{"compound": "β-Si3N4(0001) with 6.0 OH/nm² and 6.0 NH/nm²", "system": "reaction Ru(PhEt)(Et-chd) → RuC8H12(H)* + C8H10* (addition of the surface's N-H to its Et-chd ligand and its Ru, with what it took from the surface in brackets, in which further bonds part too; Ru(PhEt)(Et-chd) = (1-ethyl-1,4-cyclohexadiene)(ethylbenzene)ruthenium), 1.50 nm² supercell, gas pressure 10 Pa", "method": "transition-state theory on r2SCAN+rVV10", "remark": "this method missed its lab check on sticking probabilities; a higher saddle may lie on the way; a lower path may exist; a spin crossing wasn't calculated; the slab has a lower form; with estimated vibrations", "log10 of the prefactor of the reaction from the adsorbed state in s⁻¹ (250 °C)": 12.1, "log10 of the rate constant of the reaction from the adsorbed state in s⁻¹ (250 °C)": -11.5}
{"compound": "pristine Mo(110)", "system": "reaction RuCpEt(CO)2 → Ru(C5H5)(CO)2* + Et* (RuCpEt(CO)2 = dicarbonyl(cyclopentadienyl)(ethyl)ruthenium), 1.12 nm² supercell, gas pressure 10 Pa", "method": "transition-state theory on r2SCAN+rVV10", "remark": "this method missed its lab check on sticking probabilities; with estimated vibrations", "log10 of the prefactor of the reaction from the adsorbed state in s⁻¹ (250 °C)": 13.3, "log10 of the rate constant of the reaction from the adsorbed state in s⁻¹ (250 °C)": 8.4}